* aminated m-HfO2(001) with 3.8 bridging NH2/nm² and 3.8 bridging OH/nm², surface Hf atom (bonded to 5 O and N, and to O of the adsorbate; 1.2 Å below the adsorbate-free surface's top heavy atom) beside intact adsorbed H2O, coverage 0.95 per nm²: r2SCAN ΔSCF on r2SCAN+rVV10 geometries (remark: its lab check passed, but had no case like this; the surface is metastable, as it has a lower form; at best metastable, as a reacted form is lower; less sure for a transition metal in a compound) binding energy offset of the hafnium 4f7/2 photoemission peak from the substrate's own peak -0.12 eV, Hf 4f7/2 BE shift from the substrate line (initial-state part only) -0.31 eV, Hf 4f7/2 final-state shift vs. the substrate line 0.19 eV